Relaxed structures from a DFT study of Se on As's site at the As core of the 90° Shockley partial in GaAs (F-43m)

They can include metastable forms and reference structures, such as a clean host or a free molecule. Learned potentials proposed many of the starting structures, and made any amorphous part.

The defect in the dipole's cell (As287Ga288Se, charge -3), relaxed in r2SCAN:
576
Lattice="19.6274 -19.6999 0.0151 21.968 19.6999 -0.0305 0 0 16.0337" pbc="T T T"
As 20.426 -16.833 0.019
Ga 22.713 -15.998 0.017
As 15.646 -13.579 0.015
As 22.617 -13.541 0.01
Ga 17.967 -12.74 0.015
As 10.972 -10.292 0.018
As 17.952 -10.275 0.011
Ga 20.273 -9.448 0.007
As 20.314 -6.989 0.007
Ga 15.695 -6.156 0.001
Ga 22.632 -6.156 0.001
Ga 29.496 -6.185 0.001
Ga 8.6 -6.123 0.018
As 29.56 -3.756 -0.002
As 8.511 -3.664 0.02
As 22.748 -3.701 0.002
Ga 3.823 -2.866 0.018
Ga 18.185 -2.879 0.001
As 38.223 -0.452 0.012
As 18.519 -0.433 0.001
As 25.337 -0.413 -0.008
Ga 1.135 0.41 0.031
As 35.383 2.731 -0.007
As 28.097 2.849 -0.002
As 21.128 2.863 -0.004
As 14.353 3.004 -0.01
Ga 30.512 3.605 0.035
Ga 23.463 3.696 -0.002
Ga 37.687 3.651 -0.01
Ga 16.636 3.751 -0.002
As 30.565 6.097 0.017
As 16.707 6.186 -0.002
As 23.577 6.155 -0.004
Ga 32.918 6.899 -0.003
Ga 19.003 6.989 -0.007
Ga 25.909 6.973 0.001
As 19.026 9.434 -0.005
As 25.945 9.436 -0.004
Ga 14.43 10.233 0.007
Ga 21.324 10.26 -0.01
Ga 28.273 10.257 0.004
As 14.404 12.666 0.031
As 21.29 12.712 -0.011
As 28.25 12.723 -0.007
Ga 16.688 13.485 0.007
Ga 23.59 13.54 -0.013
As 23.491 15.994 -0.017
Ga 18.866 16.796 -0.001
As 36.247 -3.781 0.056
Ga 31.832 -2.886 0.074
As 3.475 -0.415 0.084
Ga 35.87 0.279 0.143
Ga 7.918 0.402 0.059
As 32.269 -0.526 0.156
Ga 13.881 0.621 0.273
Ga 11.64 0.615 1.307
Ga 12.177 -6.063 1.944
As 12.241 -3.577 1.854
As 10.963 2.938 1.897
Ga 8.702 7.031 1.944
As 16.962 -16.84 2.017
Ga 19.261 -16.001 2.02
As 19.158 -13.545 2.016
As 26.045 -13.497 1.989
Ga 14.446 -12.779 2.022
Ga 21.462 -12.721 2.012
As 14.456 -10.287 2.011
As 21.432 -10.265 2.009
As 28.31 -10.239 1.983
Ga 16.788 -9.451 2.017
Ga 30.621 -9.473 1.991
Ga 9.816 -9.411 2.025
Ga 23.734 -9.43 2.006
As 30.618 -7.051 1.989
As 16.833 -6.979 2.021
As 23.765 -6.98 2.004
As 9.83 -6.912 2.016
Ga 19.169 -6.162 2.014
Ga 26.072 -6.162 1.995
As 5.037 -3.669 2.03
As 19.295 -3.702 2.021
As 26.162 -3.714 1.993
Ga 21.633 -2.866 2.009
Ga 28.469 -2.904 1.984
Ga 14.682 -2.817 1.981
As 28.713 -0.455 1.95
As 21.907 -0.415 2.019
Ga 17.491 0.404 2.033
Ga 24.242 0.427 1.996
Ga 39.329 0.409 1.999
As 31.682 2.719 2.047
As 4.237 2.874 2.005
As 17.707 2.862 2.002
As 24.601 2.873 2.007
Ga 34.132 3.485 2.012
Ga 20.011 3.691 2.005
Ga 26.976 3.678 2.015
Ga 6.489 3.762 1.964
Ga 13.205 3.829 1.967
As 34.09 6.018 1.995
As 20.124 6.147 1.998
As 27.069 6.148 2.009
As 13.265 6.248 1.995
Ga 29.426 6.936 2.03
Ga 15.571 6.994 2
Ga 22.434 6.981 2
As 15.581 9.427 2.005
As 22.474 9.439 1.997
As 29.456 9.428 2.009
Ga 17.875 10.239 2.001
Ga 24.788 10.271 1.999
As 17.846 12.679 2.004
As 24.768 12.731 1.995
Ga 20.128 13.52 1.995
Ga 27.085 13.57 2
As 20.035 15.967 1.994
Ga 22.306 16.811 1.988
As 22.013 19.268 1.996
Ga 32.895 -6.207 2.056
As 32.873 -3.783 2.099
Ga 35.125 -2.864 2.051
Ga 7.356 -2.792 2.067
As 34.652 -0.49 2.075
As 15.201 -0.405 2.061
Ga 31.081 0.27 2.113
Ga 4.667 0.426 2.072
As 7.049 -0.335 2.207
As 11.75 -0.363 3.634
Ga 11.192 -2.754 3.914
Ga 27.658 0.38 3.943
Ga 35.964 0.357 3.887
Ga 9.852 3.814 3.927
As 9.844 6.246 3.94
As 20.432 -16.828 4.027
Ga 22.721 -15.996 4.027
As 15.678 -13.551 4.02
As 22.614 -13.543 4.017
Ga 17.992 -12.724 4.02
Ga 24.904 -12.714 4.008
As 10.978 -10.284 4.023
As 17.969 -10.264 4.017
As 24.866 -10.268 4.007
Ga 27.162 -9.46 3.993
Ga 13.298 -9.407 4.006
Ga 20.286 -9.442 4.014
As 20.326 -6.986 4.013
As 27.165 -7.029 3.998
As 13.321 -6.912 3.985
Ga 29.475 -6.298 3.991
Ga 22.641 -6.152 4.008
Ga 15.675 -6.12 4.024
Ga 8.678 -6.01 4.027
As 29.478 -3.891 3.974
As 36.268 -3.768 4.013
As 15.771 -3.652 4.034
As 22.76 -3.699 4.008
As 8.706 -3.499 4.034
Ga 3.801 -2.875 4.024
Ga 18.153 -2.858 4.024
Ga 25.079 -2.87 3.998
As 3.472 -0.419 4.027
As 25.336 -0.42 4
As 38.29 -0.437 4.019
Ga 1.155 0.419 4.015
Ga 14.046 0.395 4.048
Ga 20.828 0.416 4.049
As 28.138 2.819 4.017
As 35.446 2.806 4.008
As 14.274 2.872 3.956
As 21.133 2.867 4.012
As 7.569 3.005 3.995
Ga 16.571 3.681 3.998
Ga 23.466 3.704 4.008
Ga 37.741 3.686 3.992
As 16.677 6.134 4
As 30.592 6.065 4.043
As 23.585 6.166 4.004
Ga 32.935 6.912 3.997
Ga 12.135 7.035 3.997
Ga 18.978 6.956 4.001
Ga 25.918 6.994 4.004
As 19.015 9.405 3.999
As 12.131 9.46 3.999
As 25.967 9.463 4.001
Ga 14.439 10.228 4.009
Ga 21.312 10.246 4.001
Ga 28.301 10.303 4.002
As 14.424 12.654 4.018
As 21.285 12.699 3.998
As 28.31 12.787 3.998
Ga 16.701 13.496 4.007
Ga 23.582 13.532 3.998
As 23.479 15.985 3.995
Ga 18.889 16.807 4
Ga 31.712 -3.02 4.12
As 18.488 -0.412 4.09
Ga 30.585 3.555 4.061
Ga 8.078 0.617 4.294
As 31.229 -0.618 4.544
Ga 10.313 0.607 5.331
As 28.947 -0.591 5.771
As 34.912 -0.468 5.896
As 10.935 2.933 5.908
As 16.969 -16.832 6.038
Ga 19.269 -16 6.037
As 19.161 -13.541 6.029
As 26.041 -13.495 6.028
Ga 14.499 -12.721 6.021
Ga 21.466 -12.72 6.026
As 21.433 -10.264 6.021
As 14.481 -10.247 6.009
As 28.311 -10.245 5.998
Ga 30.614 -9.456 6.02
Ga 9.818 -9.41 6.026
Ga 16.81 -9.433 6.019
Ga 23.735 -9.432 6.011
As 16.852 -6.972 6.014
As 23.766 -6.983 6.013
As 30.613 -7.031 6.02
As 9.829 -6.913 6.029
Ga 32.917 -6.266 6.041
Ga 19.186 -6.157 6.017
Ga 26.075 -6.178 6.006
Ga 12.174 -6.063 6.01
As 5.013 -3.697 6.02
As 19.315 -3.702 6.014
As 26.157 -3.733 6.006
As 12.227 -3.573 6.008
Ga 28.468 -2.983 5.966
Ga 21.654 -2.867 6.016
Ga 35.115 -2.93 5.991
Ga 7.317 -2.812 6.019
As 21.97 -0.419 6.028
Ga 24.295 0.43 6.017
Ga 39.372 0.422 6.008
As 4.228 2.88 6.023
As 17.679 2.861 6.012
As 24.611 2.879 6.009
Ga 13.225 3.725 5.97
Ga 19.997 3.683 6.008
Ga 26.979 3.69 5.991
Ga 34.249 3.657 6.014
Ga 6.491 3.764 6.024
As 20.115 6.142 6.007
As 34.151 6.13 6.007
As 13.251 6.175 5.988
As 27.072 6.158 6.005
Ga 8.706 7.018 5.963
Ga 15.552 6.965 6.001
Ga 22.427 6.975 6.004
Ga 29.423 6.96 6.014
As 15.576 9.402 6.005
As 22.469 9.432 6.004
As 29.454 9.444 6.007
Ga 17.873 10.22 6.001
Ga 24.783 10.261 6.003
As 17.855 12.66 5.995
As 24.759 12.718 6.001
Ga 20.133 13.519 6.004
Ga 27.073 13.55 5.996
As 20.046 15.97 6.001
Ga 22.319 16.82 6.006
As 22.071 19.283 6.019
As 32.891 -3.843 6.072
Ga 14.635 -2.787 6.061
As 6.764 -0.4 6.1
Ga 4.486 0.417 6.068
Ga 17.301 0.416 6.083
As 31.918 2.79 6.081
As 14.911 -0.334 6.204
Ga 32.634 0.39 6.262
As 10.204 -0.387 7.638
Ga 10.818 -2.777 7.916
Ga 27.917 0.41 7.912
Ga 35.953 0.364 7.9
Ga 9.867 3.783 7.929
As 20.431 -16.827 8.05
Ga 22.718 -15.993 8.042
As 15.672 -13.547 8.035
As 22.621 -13.535 8.032
Ga 17.989 -12.721 8.035
Ga 24.902 -12.668 8.021
As 10.98 -10.269 8.037
As 17.966 -10.258 8.03
As 24.88 -10.226 8.018
Ga 13.31 -9.431 8.018
Ga 20.286 -9.436 8.027
Ga 27.185 -9.416 8.003
As 13.353 -6.954 7.994
As 20.328 -6.977 8.026
As 27.212 -6.972 8.012
Ga 29.521 -6.173 8.024
Ga 8.601 -6.122 8.035
Ga 15.701 -6.148 8.021
Ga 22.649 -6.147 8.021
As 36.261 -3.805 7.977
As 8.511 -3.663 8.039
As 15.828 -3.69 8.016
As 22.777 -3.689 8.021
As 29.58 -3.725 8.014
Ga 3.83 -2.866 8.043
Ga 18.189 -2.873 8.022
Ga 25.107 -2.854 8.011
As 18.522 -0.428 8.022
As 25.503 -0.413 7.954
As 38.266 -0.445 7.995
Ga 20.846 0.415 8.013
As 35.438 2.804 8.025
As 7.625 2.885 8.004
As 21.128 2.867 8.013
As 28.182 2.859 7.969
As 14.349 3.004 8.007
Ga 30.6 3.611 8.035
Ga 23.462 3.702 8.006
Ga 37.744 3.688 8.02
Ga 16.631 3.755 8.015
As 30.594 6.103 8.009
As 9.836 6.217 7.963
As 16.703 6.189 8.012
As 23.575 6.16 8.01
Ga 32.938 6.932 8.013
Ga 12.133 7.001 7.991
Ga 19 6.989 8.011
Ga 25.907 6.976 8.007
As 12.129 9.432 8.001
As 19.026 9.432 8.011
As 25.945 9.439 8.009
Ga 14.438 10.201 8.011
Ga 21.324 10.259 8.009
Ga 28.272 10.263 8.011
As 14.423 12.626 8.025
As 21.295 12.71 8.009
As 28.25 12.728 8.006
Ga 16.703 13.46 7.989
Ga 23.594 13.54 8.009
As 23.499 15.993 8.01
Ga 18.875 16.792 7.996
Ga 31.909 -3.013 8.134
As 3.494 -0.413 8.122
Ga 1.164 0.418 8.083
Ga 7.916 0.402 8.08
Ga 13.877 0.622 8.292
As 32.447 -0.62 8.522
Ga 11.638 0.615 9.326
As 34.736 -0.646 9.748
As 12.241 -3.575 9.873
As 10.961 2.937 9.915
As 19.158 -13.543 10.04
As 26.044 -13.495 10.009
Ga 14.45 -12.775 10.039
Ga 21.464 -12.716 10.034
As 14.459 -10.284 10.031
As 21.438 -10.26 10.029
As 28.305 -10.238 10.005
Ga 30.61 -9.47 10.018
Ga 9.818 -9.406 10.045
Ga 16.79 -9.448 10.036
Ga 23.742 -9.421 10.027
As 16.838 -6.976 10.039
As 23.781 -6.97 10.024
As 30.605 -7.044 10.028
As 9.831 -6.909 10.035
Ga 19.175 -6.158 10.031
Ga 12.178 -6.061 9.964
Ga 26.091 -6.145 10.018
As 19.307 -3.698 10.036
As 26.2 -3.694 10.017
Ga 35.117 -3.06 9.983
Ga 21.65 -2.86 10.022
Ga 28.518 -2.891 10.033
Ga 14.681 -2.815 9.999
As 21.967 -0.412 10.011
As 28.819 -0.444 9.99
Ga 17.488 0.408 10.048
Ga 24.335 0.42 9.971
Ga 39.286 0.408 10.023
As 4.24 2.875 10.029
As 17.705 2.867 10.018
As 24.62 2.872 9.997
Ga 34.106 3.51 10.023
Ga 20.01 3.696 10.02
Ga 26.992 3.67 9.994
Ga 6.49 3.764 9.985
Ga 13.204 3.827 9.985
As 34.09 6.033 10.015
As 27.077 6.144 10
As 13.265 6.245 10.014
As 20.122 6.152 10.017
Ga 8.7 7.031 9.964
Ga 15.572 6.989 10.019
Ga 22.433 6.982 10.016
Ga 29.426 6.954 10.016
As 15.581 9.42 10.024
As 22.474 9.44 10.016
As 29.456 9.439 10.011
Ga 17.874 10.237 10.015
Ga 24.789 10.268 10.015
As 17.843 12.677 10.01
As 24.769 12.729 10.016
Ga 20.125 13.517 10.011
Ga 27.086 13.567 10.019
As 20.028 15.966 10.003
Ga 22.301 16.812 10.007
As 21.983 19.269 10.023
As 16.963 -16.839 10.053
Ga 19.266 -15.998 10.053
Ga 32.915 -6.327 10.065
As 32.887 -3.93 10.135
As 5.04 -3.671 10.053
Ga 7.357 -2.793 10.088
As 15.2 -0.403 10.078
Ga 4.675 0.427 10.106
As 31.662 2.775 10.082
As 7.055 -0.336 10.232
Ga 31.119 0.345 10.308
As 11.751 -0.363 11.652
Ga 11.193 -2.754 11.933
Ga 35.684 0.294 11.926
Ga 9.854 3.813 11.945
Ga 22.726 -15.991 12.048
As 15.639 -13.596 12.042
As 22.619 -13.537 12.037
Ga 17.964 -12.751 12.041
Ga 24.91 -12.7 12.028
As 10.976 -10.29 12.044
As 17.955 -10.285 12.035
As 24.88 -10.249 12.027
Ga 20.276 -9.452 12.032
Ga 13.294 -9.413 12.027
Ga 27.177 -9.422 12.015
As 20.325 -6.992 12.029
As 27.2 -6.981 12.023
As 13.32 -6.917 12.003
Ga 29.506 -6.186 12.032
Ga 15.674 -6.123 12.041
Ga 22.643 -6.15 12.025
Ga 8.678 -6.012 12.046
As 29.57 -3.752 12.04
As 36.259 -3.786 12.019
As 15.773 -3.654 12.049
As 22.772 -3.696 12.021
Ga 3.795 -2.877 12.044
Ga 18.155 -2.858 12.035
Ga 25.097 -2.86 12.021
As 38.109 -0.457 11.968
As 3.454 -0.422 12.048
As 25.38 -0.411 12.002
Ga 1.129 0.414 12.039
Ga 20.85 0.413 12.038
Ga 27.714 0.418 11.998
As 35.344 2.746 12.033
As 14.277 2.872 11.973
As 21.142 2.865 12.017
As 28.11 2.86 12.02
As 7.573 3.003 12.013
Ga 37.685 3.632 12.02
Ga 16.573 3.684 12.017
Ga 23.478 3.696 12.01
As 16.677 6.139 12.022
As 30.564 6.124 12.04
As 9.844 6.244 11.958
As 23.591 6.159 12.013
Ga 32.923 6.904 12.026
Ga 12.134 7.033 12.015
Ga 18.978 6.962 12.021
Ga 25.925 6.982 12.01
As 19.01 9.414 12.021
As 12.129 9.457 12.017
As 25.969 9.454 12.013
Ga 14.443 10.206 12.037
Ga 21.31 10.247 12.019
Ga 28.301 10.296 12.017
As 21.277 12.701 12.018
As 28.311 12.782 12.015
Ga 16.694 13.474 12.018
Ga 23.577 13.53 12.016
As 23.47 15.983 12.014
Ga 18.872 16.8 12.002
As 20.437 -16.829 12.051
As 8.708 -3.501 12.053
Ga 31.843 -2.882 12.099
As 18.502 -0.413 12.092
Ga 14.048 0.396 12.065
Ga 30.514 3.647 12.082
As 14.424 12.624 12.059
As 32.301 -0.518 12.174
Ga 8.084 0.617 12.315
Ga 10.317 0.608 13.351
As 10.94 2.934 13.925
As 16.939 -16.852 14.05
Ga 19.249 -16.014 14.049
As 19.147 -13.555 14.046
As 26.043 -13.493 14.044
Ga 14.435 -12.791 14.043
Ga 21.455 -12.725 14.041
As 14.453 -10.298 14.026
As 21.429 -10.267 14.037
As 28.312 -10.239 14.014
Ga 16.785 -9.464 14.035
Ga 9.816 -9.415 14.047
Ga 23.733 -9.426 14.027
Ga 30.613 -9.445 14.031
As 16.839 -6.994 14.028
As 23.769 -6.975 14.03
As 30.614 -7.02 14.037
As 9.829 -6.917 14.047
Ga 19.174 -6.17 14.03
Ga 12.174 -6.066 14.027
Ga 26.077 -6.148 14.025
As 5.012 -3.702 14.036
As 19.306 -3.712 14.025
As 26.178 -3.701 14.029
As 12.229 -3.575 14.024
Ga 21.646 -2.874 14.023
Ga 28.488 -2.879 14.034
Ga 7.315 -2.814 14.035
As 21.958 -0.425 14.028
As 28.77 -0.443 14.003
Ga 24.277 0.427 14.009
Ga 39.234 0.39 14.001
As 4.234 2.879 14.038
As 17.686 2.86 14.026
As 24.598 2.876 14.023
Ga 13.229 3.725 13.987
Ga 20.006 3.68 14.02
Ga 26.959 3.694 14.026
Ga 6.495 3.766 14.04
As 34.079 6.009 14.027
As 20.12 6.141 14.022
As 13.254 6.174 14.003
As 27.064 6.16 14.025
Ga 8.707 7.023 13.978
Ga 15.554 6.968 14.027
Ga 22.434 6.969 14.019
Ga 29.413 6.967 14.045
As 15.575 9.407 14.042
As 22.471 9.428 14.02
As 29.45 9.447 14.03
Ga 17.867 10.234 14.025
Ga 24.786 10.253 14.018
As 17.836 12.678 14.03
As 24.758 12.712 14.016
Ga 20.118 13.525 14.021
Ga 27.072 13.543 14.013
As 20.019 15.977 14.019
Ga 22.295 16.821 14.017
As 21.981 19.279 14.011
Ga 32.91 -6.236 14.067
As 32.881 -3.824 14.098
Ga 35.152 -3.033 14.056
Ga 14.637 -2.787 14.076
Se 34.886 -0.598 14.074
As 6.764 -0.402 14.113
Ga 4.486 0.415 14.078
Ga 17.311 0.414 14.09
As 31.633 2.713 14.071
Ga 34.054 3.474 14.053
As 14.918 -0.335 14.217
Ga 31.155 0.21 14.166
As 10.206 -0.388 15.655
Ga 10.819 -2.778 15.931
Ga 9.869 3.784 15.944
Ga 24.897 -12.674 16.035
As 24.873 -10.233 16.032
Ga 13.3 -9.446 16.032
Ga 27.175 -9.424 16.017
As 13.349 -6.965 16.008
As 27.194 -6.986 16.026
As 15.825 -3.696 16.03
Ga 25.068 -2.863 16.026
Ga 20.841 0.412 16.021
Ga 27.67 0.408 15.98
As 7.628 2.885 16.019
As 9.838 6.219 15.976
Ga 12.136 7.003 16.003
As 12.132 9.433 16.007
